Computed values

We ran DFT-PBEsol on Zr2Ta2NbRu (C2/m) and found that its volume is 18.8 Å³/atom. When FeCoZn (P63/mmc) (on the lattice of FeCoSi) is calculated with DFT-PBEsol, the density of states within about 0.2 eV of the Fermi level is 0.775 states/eV per atom, the spin polarisation near the Fermi level is -47.18 % and the largest spin moment on one atom is 2.361 μB. When Al2GeSe (I-42d) (-2.4% biaxial strain in the (001) plane) is calculated with DFT-r2SCAN, the volume is 23.0 Å³/atom. When Zr₃TaC₂N₂ (R-3m, No. 166) (-1% (0001) biaxial strain) is calculated with DFT-PBEsol, the calculated band gap is 0.00 eV.